{"formula": "WMo2Se4S2", "sg": "P3m1", "xc": "r2SCAN+D4", "crystallographic density Dx [g cm⁻³]": 7.01, "decomposition energy ΔEd (compound minus competing phases) [meV per atom]": 31}
{"formula": "glaserite K1.5Na0.5SO4", "xc": "HSE", "remark": "without LO-TO splitting", "highest optical phonon frequency at Γ [cm⁻¹]": 1231}
{"formula": "Ca7GeN6", "sg": "Pbcn", "xc": "r2SCAN, of the electrons alone, at long wavelengths", "refractive index": 2.362, "birefringence magnitude": 0.020}
{"formula": "Ca3Rh4Ge4", "sg": "I-43m", "xc": "r²SCAN", "degree of current spin polarization (negative when minority-spin dominated) [%]": 0.0}
{"formula": "Hg(CN)2", "sg": "I-42d", "xc": "r2SCAN+rVV10", "magnetic moment per atom [μB per atom]": 0.00}
{"formula": "Rb6ZnTe4", "sg": "P63mc", "xc": "PBE0", "electronic band gap at the PBE0 level [eV]": 2.89}
{"formula": "Th2PPo", "sg": "R-3m", "xc": "r²SCAN", "bulk resistivity at room temperature [μΩ·cm]": 33.7}
{"formula": "ZnMnO2", "sg": "Pmc21", "xc": "r2SCAN+U", "enthalpy of formation [eV/atom]": -1.83}
{"formula": "MnP-type RhSb", "xc": "r²SCAN", "r2SCAN plasma frequency [eV]": 3.58, "line resistivity at 8 nm linewidth and 300 K (square cross-section, r2SCAN) [μΩ·cm]": 46.0, "phonon-limited resistivity at 77 K from the Ziman formula (r2SCAN) [μΩ·cm]": 5.48, "phonon-limited (1/ρ)(dρ/dT) at T = 300 K from r2SCAN [% per K]": 0.354, "Drude relaxation time at 300 K (r2SCAN) [fs]": 12.1, "electrical resistivity anisotropy ratio (max/min)": 1.65}
{"formula": "Ra2IrH4", "sg": "P42/mnm", "xc": "r²SCAN", "cell volume per atom [Å^3/atom]": 20.0}
{"formula": "NaBi2InS4", "sg": "Imma", "xc": "r2SCAN+rVV10", "calculated band gap Eg [eV]": 0.00}
{"formula": "CdGeSiO5", "sg": "P21", "xc": "a calculation of effective masses (r2SCAN on HSE06's structure, without spin-orbit coupling)", "smallest principal effective mass of holes [m0]": 10.16, "effective hole mass mh* along the direction of largest mass [m0]": 13.73, "VB1–VB2 splitting at the VBM [eV]": 0.26, "minimum interband spacing to the next-higher band over near-edge electron states [eV]": 2.49, "minimum splitting between the top two valence bands near the VBM [eV]": 0.01}
{"formula": "SnO(SeO4)", "sg": "C2/c", "xc": "r2SCAN+rVV10", "crystallographic density Dx [g cm⁻³]": 4.69, "decomposition energy ΔEd (compound minus competing phases) [meV per atom]": 78, "cohesive energy of the solid [eV/atom]": 4.03}
{"formula": "Ca3Au4", "sg": "R-3", "xc": "r²SCAN", "magnetic moment per atom [μB per atom]": 0.00}
{"formula": "Cs3ScGe3Cl12", "sg": "R3m", "xc": "r²SCAN", "high-frequency dielectric constant ε∞": 3.47}
{"formula": "Al2TeO6", "sg": "P-31m", "xc": "r²SCAN", "high-frequency dielectric constant ε∞": 3.73, "minimum optical phonon frequency at q = 0 [cm⁻¹]": 270, "top of the phonon spectrum at Γ with the LO–TO correction applied [cm⁻¹]": 856, "mean infrared-active phonon frequency [cm⁻¹]": 393}
{"formula": "NaAlSi3O8", "sg": "C2", "xc": "r²SCAN", "magnetic moment per atom [μB per atom]": 0.00}
{"formula": "Li2IrF", "sg": "P63/mmc", "xc": "r2SCAN, for the best-conducting or the mean polarisation", "photon energy for an interband contribution of 1 to the imaginary permittivity (light polarized along the best-conducting direction or polarization-averaged) [eV]": 1.53, "lowest plasmon energy for the most conductive or the average polarisation [eV]": 1.61}
{"formula": "MgNbC2O5", "sg": "C2/m", "xc": "r2SCAN+rVV10", "remark": "without LO-TO splitting", "highest optical phonon frequency at Γ [cm⁻¹]": 1838}
{"formula": "rhombohedral CsPbF3", "xc": "HSE", "remark": "without LO-TO splitting", "highest optical phonon frequency at Γ [cm⁻¹]": 401}
{"formula": "NaAlTe2", "sg": "I4/mcm", "xc": "r2SCAN+rVV10", "static dielectric constant": 14.3}
{"formula": "B2 CuBe", "xc": "r2SCAN+rVV10", "lowest of the three principal plasma energies [eV]": 9.75, "total solar absorptance of a smooth, flat surface [%]": 9, "plasmonic quality factor −ε1/ε2 at 532 nm": 11.46, "reflectance (532 nm) [%]": 95, "daylight transmittance at a film thickness of 10 nm [%]": 57, "difference in %R between polarizations (λ = 532 nm) [points]": 0}
{"formula": "LiMgSb", "sg": "P63mc", "xc": "HSE", "calculated smallest direct band-gap energy Eg,dir [eV]": 2.05, "crystallographic density Dx [g cm⁻³]": 3.49, "decomposition energy ΔEd (compound minus competing phases) [meV per atom]": 73}
{"formula": "Ca3Ga2Ti3O12", "sg": "Ia-3d", "xc": "r²SCAN", "magnetic moment per atom [μB per atom]": 0.00}